Calculated properties

Within r²SCAN, orthorhombic aluminum hydride (AlH3) in No. 58 is found to have a pressure coefficient of the band gap dE_g/dP of 58.9 meV/GPa, a calculated volume deformation potential of the band gap aV of -2.77 eV, a calculated aV (lowest direct gap) of -2.75 eV and an incompressibility K of 47.0 GPa. In the lab, AlH3 (R-3c) shows a bulk modulus of 40 GPa.

Within r²SCAN, monoclinic Sc6SiSe5 in No. 12 is found to have an interband ε2 at 3 eV of 6.2 and an interband ε2 at 5 eV of 7.6.

Within r²SCAN+U+rVV10, KBiCrCl6 in C2/c is found to have an avg. Bader vol. (K) of 21.7 Å^3, an avg. Bader vol. (Bi) of 20.6 Å^3, an avg. Bader vol. (Cr) of 11.7 Å^3 and an avg. Bader vol. (Cl) of 34.1 Å^3.

orthorhombic GaY2Si3 in No. 44 was studied in r²SCAN, where its minimum Si–Si interatomic distance equals 2.30 Å, its minimum gallium–silicon bond distance d_min equals 2.34 Å and its minimum yttrium–silicon bond distance d_min equals 2.98 Å.

Within r²SCAN, trigonal Ni4Sr2GeSi in No. 164 is found to have an interband ε2 at 0.5 eV of 4.2, an interband ε2 at 0.75 eV of 3.4, an interband ε2 at 1 eV of 4.9, an interband ε2 at 1.25 eV of 9.7, an interband ε2 at 1.5 eV of 14 and an interband ε2 at 2 eV of 9.5.

Si64F in P-43m was studied in r²SCAN, where its shear modulus G equals 59.4 GPa, its elastic modulus equals 148 GPa, its Poisson coefficient equals 0.25, its ρ equals 2.33 g/cm³, its incompressibility K equals 96.8 GPa and its Ranganathan–Ostoja-Starzewski anisotropy index equals 0.18.

Within r²SCAN, monoclinic CuAg4Te3Se8 in No. 12 is found to have a ρλ product along the least favorable axis of 33.2 ×10⁻¹⁶ Ω m².

orthorhombic RuFr3H7 in No. 42 was studied in HSE, where its calculated minimum vertical gap between the valence and conduction bands equals 3.40 eV, its calculated E_gap with SO coupling equals 3.38 eV and its calculated SOC-corrected minimum direct gap equals 3.39 eV.